{"compound": "dimerized Si(100) (2×1) fully covered by OH/H pairs, one per dimer, with the OH groups in line along one side of the row", "system": "N atom (in C4H12NSi; bonded to 2 C and Si; accepting an H bond from O) of the adsorbed product of the step O-H* + SiH2(NEt2)2 → O-SiH2(NEt2)* + HNEt2, coverage 0.85 per nm²", "method": "r2SCAN ΔSCF on r2SCAN+rVV10 geometries", "remark": "not checked against measurements; the surface is metastable, as it has a lower form; the product may have lower forms", "N 1s CLS relative to N bonded to 2 C and one Si in free bis(diethylamino)silane [eV]": -0.10, "initial-state part of the N 1s shift (relative to N bonded to 2 C and Si in gaseous SiH2(NEt2)2) [eV]": 1.08, "final-state (screening) part of the N 1s shift (relative to N bonded to 2 C and Si in gaseous SiH2(NEt2)2) [eV]": -1.18}
{"compound": "hydroxylated m-HfO2(-111) with terminal and bridging OH coverages of 2.3 and 2.3 nm⁻²", "system": "N atom (in C6H17HfN3; bonded to 2 C and Hf, and to Hf of the surface; N-C 1.38 to 1.47 Å, N-Hf 2.25 Å, N-surface Hf 2.39 Å) of the adsorbed product of the step O-Hf(NMe2)3* + O → O-Hf(NMe2)2(NMeCH2)* + OH (earlier: Hf(NMe2)4 binds at O-H and loses NMe2 as HNMe2), coverage 0.76 per nm²", "method": "HSE06 ΔSCF on r2SCAN+rVV10 geometries", "remark": "not checked against measurements; the product may have lower forms", "N 1s binding energy minus that of N bonded to 2 C and one Hf in Hf(NMe2)4 gas [eV]": 0.72}
{"compound": "Si3N4 on the polar faces of GaN", "system": "N atom (bonded to 3 Si at 1.75 to 1.95 Å; 2.4 Å from the defect's centre; 3.6 Å into the amorphous Si3N4 from the interface at the N face (000-1) of GaN) at interstitial H (charge +1; 1.9 Å into the amorphous Si3N4 from the interface at the N face (000-1) of GaN) in a stack", "method": "HSE06 ΔSCF", "remark": "atoms' shifts narrowly missed their lab check; one small model of the interface", "N 1s chemical shift relative to the same atom in the absence of the defect [eV]": 0.87}
{"compound": "OH-terminated m-ZrO2(-111) (4.5 bridging OH nm⁻²)", "system": "N atom (in C6H17HfN2O; bonded to 2 C and Hf) of the adsorbed product of the step O-Hf(NEtMe)3* + H2O → O-Hf(NEtMe)2(OH)* + HNEtMe (earlier: Hf(NEtMe)4 binds at O-H and loses NEtMe as HNEtMe), coverage 0.75 per nm²", "method": "PBEsol ΔSCF on r2SCAN+rVV10 geometries", "remark": "not checked against measurements; the product may have lower forms", "N 1s core-electron binding energy (CEBE) relative to that of N with 2 C and one Hf as bonded neighbors in the free TEMAH molecule [eV]": -0.52}
{"compound": "β-silicon nitride", "space_group": "P6_3/m, no. 176", "system": "pair made of a N monovacancy and a Hf substitutional on Si (VN–HfSi), charge -3, on the N site with 3 Si at 1.73 to 1.74 Å, atom: N with 2 Si at 1.65 to 1.67 Å and 1 Hf at 2.05 Å, 2.1 Å from the defect", "method": "r2SCAN ΔSCF", "remark": "such values missed their lab check", "nitrogen 1s core-electron binding energy minus its value at the same site in the defect-free lattice [eV]": -2.83, "N 1s XPS chemical shift vs. the mean of all nitrogen sites in the defect-free crystal [eV]": -3.13, "initial-state contribution to the N 1s core-level shift relative to the same site in the perfect crystal [eV]": -2.47, "final-state relaxation contribution to the N 1s BE shift from the perfect-lattice value at the same site [eV]": -0.36}
{"compound": "wurtzite GaN", "space_group": "P63mc", "system": "In on Ga's site next to Sn on Ga's site, charge +1, atom: N with 2 Ga at 1.94 to 1.95 Å, 1 Sn at 2.04 Å and 1 In at 2.13 Å, 2.0 Å from the defect", "method": "HSE06 ΔSCF on r2SCAN geometries", "remark": "such values missed their lab check", "N 1s core-level shift relative to the perfect crystal [eV]": 0.61}
{"compound": "Si3N4 on polar Al0.25Ga0.75N surfaces", "system": "N atom (bonded to 2 Si at 1.73 to 1.74 Å and 1 Ga at 1.88 Å; 0.0 Å from the defect's centre; 1.1 Å into the amorphous Si3N4 from the interface at the metal face (0001) of Al0.25Ga0.75N) at an N dangling bond (backed by two Si and one Ga) (charge -1; 1.1 Å into the amorphous Si3N4 from the interface at the metal face (0001) of Al0.25Ga0.75N) in a stack", "method": "PBEsol ΔSCF on HSE06 geometries", "remark": "atoms' shifts narrowly missed their lab check; one small model of the interface; includes this model's interface dipole", "N 1s binding energy minus its average over interior sites of the Al0.25Ga0.75N without the defect [eV]": -1.44, "initial-state N 1s CLS vs. the mean line of the defect-free Al0.25Ga0.75N interior [eV]": -1.87, "N 1s final-state shift vs. the average peak position in the interior of the pristine Al0.25Ga0.75N [eV]": 0.43}
{"compound": "AlN(0001) with 75% OH and 25% H2O on the top-layer Al sites", "system": "N atom (in C8H26HfN4; bonded to H, 2 C and Hf; donating an H bond to O; one of 2 alike) of reacted Hf(NMe2)4 (turned into C8H26HfN4 (with H2 from the slab, on O)), coverage 1.00 per nm²", "method": "r2SCAN ΔSCF on r2SCAN+rVV10 geometries", "remark": "not checked against measurements; the slab has an unscreened polarization field; the surface is metastable, as it has a lower form; other products may be lower", "N 1s binding energy minus that of N bonded to 2 C and one Hf in Hf(NMe2)4 gas [eV]": 2.22, "N 1s BE shift due to initial-state effects, relative to N with bonds to 2 C and Hf in Hf(NMe2)4 vapor [eV]": 2.79, "screening contribution ΔE_scr to the N 1s XPS shift from N with 2 C and one Hf as nearest neighbours in Hf(NMe2)4 vapour [eV]": -0.57}
{"compound": "α-cristobalite SiO2 (101) with silanol number αOH = 4.9 nm⁻² (single silanols)", "system": "N atom (in C8H22HfN3; bonded to 2 C and Hf; one of 2 alike) of the adsorbed product of the step O-Hf(NEt2)3* + NH3 → O-Hf(NH2)(NEt2)2* + HNEt2 (earlier: Hf(NEt2)4 binds at O-H and loses NEt2 as HNEt2), coverage 0.61 per nm²", "method": "r2SCAN ΔSCF on r2SCAN+rVV10 geometries", "remark": "not checked against measurements; the product may have lower forms", "core-level N 1s binding-energy shift relative to N bonded to 2 C and Hf in gaseous Hf(NEt2)4 [eV]": 0.15, "initial-state part of the N 1s shift (relative to N bonded to 2 C and Hf in gaseous Hf(NEt2)4) [eV]": 0.57}
{"compound": "Ru(0001) surface with a 1/4 ML p(2×2) oxygen adlayer in hcp hollow sites", "system": "N atom (bonded to H, C and Si; donating an H bond to O; one of 2 alike) of intact adsorbed SiH2(NHtBu)2, coverage 0.57 per nm²", "method": "RPBE ΔSCF on r2SCAN+rVV10 geometries", "remark": "not checked against measurements; at best metastable, as a reacted form is lower", "core-level N 1s binding-energy shift (relative to N bonded to H, C and Si in gaseous SiH2(NHtBu)2, after adding the adsorbate-free surface's work function) [eV]": -0.62}
{"compound": "BN (boron nitride)", "space_group": "F-43m, no. 216", "system": "pair made of a N monovacancy and a Be substitutional on B (VN–BeB), charge +2, atom: N with 3 B at 1.52 to 1.57 Å and 1 Be at 1.58 Å, 1.6 Å from the defect", "method": "PBEsol ΔSCF on r2SCAN geometries", "remark": "such values missed their lab check", "N 1s core-level shift relative to the perfect crystal [eV]": 0.33}
{"compound": "amorphous InGaZnO4 with 6.9 OH groups/nm²", "system": "N atom (in C4H12HfN2; bonded to 2 C and Hf) of the adsorbed product of the step O-H* + O-Hf(NMe2)3* → (O)2Hf(NMe2)2* + HNMe2 (earlier: Hf(NMe2)4 binds at O-H and loses NMe2 as HNMe2), coverage 0.86 per nm²", "method": "r2SCAN ΔSCF on r2SCAN+rVV10 geometries", "remark": "not checked against measurements; one small patch, and a learned potential made the glass; the surface is metastable, as it has a lower form; the product may have lower forms", "N 1s binding energy minus that of N bonded to 2 C and one Hf in Hf(NMe2)4 gas [eV]": -0.70, "N 1s BE shift due to initial-state effects, relative to N with bonds to 2 C and Hf in Hf(NMe2)4 vapor [eV]": 0.13, "screening contribution ΔE_scr to the N 1s XPS shift from N with 2 C and one Hf as nearest neighbours in Hf(NMe2)4 vapour [eV]": -0.83}
{"compound": "Si3N4-on-silicon system with (111) substrate orientation", "system": "N atom (bonded to 1 H at 1.01 Å and 2 Si at 1.67 to 1.72 Å; 5.7 Å from the defect's centre; 1.5 Å into the amorphous Si3N4 from the interface) at an N vacancy (charge 0; spin moment 1 μB; 1.2 Å into the amorphous Si3N4 from the interface) in a stack", "method": "PBEsol ΔSCF on HSE06 geometries", "remark": "atoms' shifts narrowly missed their lab check; one small model of the interface; the mean of any spin-split line", "N 1s BE shift (reference: mean peak position inside the amorphous Si3N4, defect absent) [eV]": 0.05}